Relaxed structures from a DFT study of the aqueous cleavage of the Si-N bond of Si(OH)3-NHSiH3 (a cluster model of silicon nitride) by acid hydrolysis with H3O⁺; 1 further explicit water

They can include metastable forms and fragments. Learned potentials proposed many of the starting structures.

The reactants' complex (12 H, 1 N, 5 O and 2 Si atoms, charge +1, singlet), relaxed in B3LYP-D4 in a continuum of water:
20
pbc="F F F"
O -0.369 1.656 0.065
Si -0.869 0.511 1.072
O -1.847 1.021 2.255
O -1.527 -0.806 0.431
N 0.679 -0.055 1.91
Si 2.156 -0.319 0.826
O -0.893 -1.528 -2.058
O -0.062 1.098 -2.461
H -0.264 1.495 -0.929
H -1.664 1.832 2.754
H -1.3 -1.114 -0.49
H 0.932 0.616 2.653
H 2.707 1.023 0.58
H 1.629 -0.967 -0.388
H 3.064 -1.189 1.595
H -0.191 -2.197 -2.119
H -1.629 -1.879 -2.585
H 0.472 -0.927 2.424
H -0.668 1.571 -3.053
H -0.356 0.159 -2.482

The products' complex (12 H, 1 N, 5 O and 2 Si atoms, charge +1, singlet), relaxed in B3LYP-D4 in a continuum of water:
20
pbc="F F F"
O -1.36 -0.906 0.635
Si -1.133 0.304 1.686
O 0.292 1.037 1.308
O -2.249 1.502 1.633
N 1.366 0.41 -1.23
Si 2.414 -1.062 -0.933
O -1.231 -0.427 -2.043
O -1.112 -0.447 3.138
H -1.373 -0.734 -0.339
H 0.517 1.888 1.715
H -3.155 1.318 1.924
H 1.835 1.142 -1.78
H 2.752 -1.593 -2.266
H 3.59 -0.572 -0.193
H 1.573 -1.977 -0.143
H 1.063 0.835 -0.324
H -1.855 0.231 -2.391
H -1.331 -1.204 -2.617
H 0.477 0.163 -1.723
H -1.081 0.091 3.944

An intermediate (12 H, 1 N, 5 O and 2 Si atoms, charge +1, singlet), relaxed in B3LYP-D4 in a continuum of water:
20
pbc="F F F"
O -0.125 -0.47 1.553
Si 0.218 -0.641 -0.052
O 0.818 -2.078 -0.592
O -0.019 0.609 -1.09
N -1.571 -1.262 -0.354
Si -2.916 -0.347 0.466
O 2.068 -0.014 0.229
O 2.099 2.437 -0.666
H 0.521 -0.046 2.135
H 1.779 -2.153 -0.679
H 0.622 1.345 -1.126
H -1.619 -2.25 -0.071
H -4.127 -0.569 -0.352
H -2.549 1.079 0.495
H -3.069 -0.927 1.811
H -1.729 -1.282 -1.371
H 2.26 0.949 0.022
H 2.579 -0.277 1.012
H 2.783 2.706 -1.3
H 1.978 3.193 -0.069
